Computed values

CCSD(T)//ωB97X-D3(BJ) gives gaseous Mo(CO)2 (name: dicarbonylmolybdenum) (remark: not checked against measurements) an anion vertical detachment energy of 1.60 eV. PBE0-D3(BJ)//ωB97X-D3(BJ) gives cleavage of the InH2–NH2 bond in gas-phase InH2(NH2) (remark: not checked against measurements) a bond dissociation energy D_0 of 3.16 eV. r²SCAN predicts that Ti segregated at the Σ9 (114)[1-10] symmetric tilt grain boundary in bcc Mo (preferred segregation site, areal solute density 1/0.84 nm⁻²) has a minimum Ti-Mo distance from the solute of 2.70 Å, a QTAIM charge of the Ti solute of 1.31 e and a Voronoi volume of the Ti solute of 19.7 Å3. transition-state theory on r2SCAN+rVV10 gives the reaction O-H* + Hf(NMe2)4 → O-Hf(NMe2)3* + HNMe2 (Hf(NMe2)4 = tetrakis(dimethylamido)hafnium) at a full inhibitor layer of acetic acid (bound by AcOH + OH* → C2H3O2* + H2O; 3.4 per nm²), less one molecule per cell, on amorphous WO3, OH coverage 4.1 nm⁻² (native WOx model) (10 Pa gas pressure, 1.46 nm² cell) (remark: not checked against measurements; from a constrained structure, not a true saddle; may be too low, as electrons probably enter the slab's coarsely sampled conduction band; one patch of a glass that a learned potential made; the constraint may raise the top; with estimated vibrations) an Arrhenius parameter E_a for the rate constant from the adsorbed state at 250 °C of 0.64 eV, a log10 of the pre-exponential factor for the reaction from the adsorbed state in s⁻¹ at 250 °C of 13.2, a log10 of the first-order rate constant for reaction of the adsorbed species, in s⁻¹, at 250 °C of 7.0, a log10 of the backward rate constant (s⁻¹) at 250 °C of 3.8 and a decadic logarithm of the reaction probability per incident molecule at 250 °C of -0.9. r²SCAN predicts that a Zn atom (bonded to 5 O; to 4 O without the defect; 3.55 Å from the defect) at an O vacancy (charge +2; the missing O was bonded to 1 Ga and 3 Zn; nearest metals Zn at 2.3 Å, Zn at 2.4 Å, Ga at 2.7 Å, Zn at 2.7 Å and Zn at 3.2 Å) in amorphous oxide of Ga and Zn in the atomic ratio 1:5 (remark: such values missed their lab check; a learned potential made the glass; the sign means little, as η is near 1) has a ⁶⁷Zn quadrupole coupling constant (C_Q) of 16.6 MHz and a quadrupolar asymmetry parameter η_Q of 0.92. CCSD(T)//PBE0-D3(BJ) gives the gas-phase reaction Zn(OEt)2 + H2S → Zn(OEt)(SH) + EtOH (remark: not checked against measurements) a molar enthalpy of reaction, Δ_rH_m, at 298 K of -52.1 kJ mol⁻¹. transition-state theory on RPBE//r2SCAN+rVV10 predicts that the reaction N-H* + InMe3 → N-InMe2* + CH4 (first ligand exchange) on α-cristobalite SiO2(101) with a surface NH2 density of 4.9 nm⁻² (1.63 nm² supercell) (remark: r2SCAN+rVV10 missed its lab check on barriers; the surface is metastable, as it has a lower form) has a log10 k for the surface reaction of the adsorbed reactant (k in s⁻¹, 100 °C) of -4.7, a log10 k for the surface reaction of the adsorbed reactant (k in s⁻¹, 200 °C) of -1.0, a log10 k for the surface reaction of the adsorbed reactant (k in s⁻¹, 300 °C) of 1.4 and a log10 k for the surface reaction of the adsorbed reactant (k in s⁻¹, 400 °C) of 3.1. DD-r2SCAN gives a C-for-O substitution adjacent to a Mg-for-Ga substitution (CO–MgGa) in monoclinic gallium(III) oxide (charge-state-specific ground-state geometry) (remark: the supercell may bias an open shell's anisotropy; not checked against measurements) a rate of change of formation energy with (001) in-plane biaxial tensile strain at charge 0 of -62 meV/% and a formation energy change per unit tensile strain under [100] uniaxial stress, defect charge 0 of 29 meV/%. r2SCAN+rVV10 gives polar orthorhombic (Pca21) ZrO2 with Y on 12.5% of the cation sites and Ta on 12.5% of the cation sites (stress-free, one quasi-random Zr24Y4Ta4O64 cell) a theoretical density of 6.525 g cm⁻³ and an ω_eff of the polar phonons of 294 cm^-1. CCSD(T)//ωB97X-D3(BJ) predicts that the gas-phase dissociative ionization e⁻ + CF3CF=CHF → CF3CCHF⁺ (rearranged) + F + 2 e⁻ (parent molecule: (Z)-1,2,3,3,3-pentafluoropropene) has a thermochemical reaction threshold ΔE(0 K) of 13.08 eV. HSE06 ΔSCF on r2SCAN geometries gives an O atom (of a hydroxyl; neighbours In at 2.13 Å (which has 5 O), Zn at 2.16 Å (4 O), In at 2.22 Å (5 O); H at 0.976 Å; 0.98 Å from the defect) at interstitial H (charge +1; as a hydroxyl; nearest metals In at 2.6 Å, In at 2.7 Å, Zn at 2.9 Å, In at 3.2 Å and In at 3.3 Å) in amorphous InGaZnO_x (In/Ga/Zn molar ratio 4/2/3) (remark: a learned potential made the glass; without the cell's charged background, about 0.2 eV higher per unit of positive charge) an O 1s core-level binding energy shift relative to the O average in the defect-free film of 1.90 eV. transition-state theory on rev-vdW-DF2//r2SCAN+rVV10 (no better than guessing on published processes) predicts that the initial uptake of MoOCl4 with no inhibitor on clean Mo(110) compared with amorphous SiO2 with an OH density of 4.1 nm⁻² (precursor pressure at the surface 10 Pa) (remark: this method missed its lab check on sticking probabilities; first steps on ideal surfaces, not a film's selectivity; one patch of a glass that a learned potential made; the slab has a lower form; this approach missed its lab check on selectivity; uptake on Mo(110) may be too high) has a decadic logarithm of the uptake rate ratio r(Mo(110))/r(SiO2) at 250 °C of 2.3, a decadic logarithm of the uptake rate ratio r(Mo(110))/r(SiO2) at 400 °C of 2.9 and a decadic logarithm of the uptake rate ratio r(Mo(110))/r(SiO2) at 550 °C of 3.2. r2SCAN-D4//ωB97X-D3(BJ) predicts that gaseous FeI (name: iron monoiodide) (remark: not checked against measurements; a ground state's spin is unsure) has a vertical ionisation energy (VIE) of 7.68 eV, an adiabatic ionisation energy of 7.57 eV and an EA (adiabatic) of 1.83 eV. r²SCAN gives an O atom (bonded to 1 In, 2 Ga and 1 Zn at 1.85 to 2.31 Å) in amorphous InGaZnO_x (In/Ga/Zn molar ratio 1/1/2) (quenched sample no. 3, free of defects) (remark: such values missed their lab check; a learned potential made the glass) a ¹⁷O quadrupole coupling constant (C_Q) of 3.28 MHz and a quadrupolar asymmetry parameter η_Q of 0.40. RPBE//rev-vdW-DF2 predicts that cyclo[C(CH2CH3)CH2CH2CH2CH]* → cyclo[C(CH2CH3)CH2CH2CHCH]* + H* on Rh(111) has an energy of the activated complex relative to the reactant in the gas phase of 0.86 eV. r²SCAN predicts that a Ru-for-Al substitution (RuAl) in α-aluminum oxide (spin state with total moment 3 μB for defect charge +2 and 2 μB for defect charge +1) (remark: such barriers missed their lab check, and real ones can be far lower) has a classical hole trapping barrier from configuration-coordinate potential energy curves, defect charge +1 before capture of 0.00 eV and a hole capture barrier from Marcus theory (initial charge state +1) of 0.00 eV. r2SCAN-D4//PBE0-D3(BJ) predicts that the gas-phase reaction GaH2(OMe) → GaH2 + OMe (remark: not checked against measurements) has a bond dissociation enthalpy, ΔH_298 of 370.7 kJ mol⁻¹. GGA-PBEsol predicts that polar HfO2 (Pca2_1, No. 29) with 12.5% La occupancy of the cation positions, the dopants grouped on adjoining sites and 3.12% of the O positions left empty to compensate (no external stress, supercell composition Hf28La4O62) (remark: the polar phase is strongly distorted) has an average clamped static dielectric constant of 29.4, a κ along the long axis a (static, fixed strain) of 23.3, a static dielectric constant along b at fixed strain of 33.4 and an ε_33^S (static, polar axis c) of 31.5. vdW-DF2 predicts that clean NiSi(010) with adsorbed F2, face indexed in Pnma with b the shortest axis (coverage 0.89 per nm², reacted: split into 2 × F (on Si), 1 F-F bond opened) (remark: not checked against measurements; the thin slab distorts; the surface is metastable, as it has a lower form) has a reactive adsorption energy from the gas (negative if exothermic) of -8.62 eV. PBEsol on r2SCAN geometries predicts that Ru_i in amorphous HfAl2O5 (q = -1, midgap Fermi level, mean over the most stable site in each supercell) (remark: not checked against measurements; a learned potential made the glass; the glass settled further in some cells) has an insertion energy relative to bulk Ru of 4.79 eV and a solution energy relative to a free Ru atom of -2.97 eV. B2GP-PLYP-D3(BJ)//ωB97X-D3(BJ) gives the electron-induced heterolytic cleavage SiHFBrI → SiHBrI⁺ + F⁻ in the gas phase (remark: not checked against measurements) a thermochemical reaction threshold ΔE(0 K) of 10.42 eV. LAK gives CaRh2P2 (I4/mmm) (r2SCAN structure) a mean Fermi velocity v_F of 3.77 ×10⁵ m/s. binary-encounter-Bethe (BEB) theory on Hartree-Fock orbitals with an ωB97M-V threshold predicts that gaseous AlH2(NiPr2) (name: (diisopropylamido)dihydridoaluminium) (remark: not checked against measurements) has a ⟨σ_ion v⟩ for Maxwellian electrons at kT_e = 2 eV of 5.5e-16 m³/s, a ⟨σ_ion v⟩ for Maxwellian electrons at kT_e = 3 eV of 4.1e-15 m³/s, a ⟨σ_ion v⟩ for Maxwellian electrons at kT_e = 5 eV of 2.7e-14 m³/s and a ⟨σ_ion v⟩ for Maxwellian electrons at kT_e = 10 eV of 1.5e-13 m³/s. r²SCAN predicts that O interstitial in amorphous In-Ga-Zn-O (In:Ga:Zn = 2:3:1) (charge -2, as an oxide ion, with O bonded to Ga at 1.92 Å, Zn at 1.93 Å, In at 2.14 Å) (remark: a learned potential made the glass) has a harmonic wavenumber of the highest localised defect vibration (host immobilised) of 592 cm^-1 and a Bader partial charge on that oxygen of -1.30 e.